Ni2Al (P-3m1, trigonal), under uniaxial strain of +4.5% in the [11-20] direction
functional: AM05
density of electronic states g(E) within roughly 0.2 eV on either side of the Fermi level: 0.521 states/eV per atom

cubic barium fluoride (Fm-3m, cubic), (110) in-plane biaxial strain of -1%
functional: DFT (PBE)
E_strain: 1.477 meV/atom
average of the two in-plane principal stresses (tension taken as positive): -0.930 GPa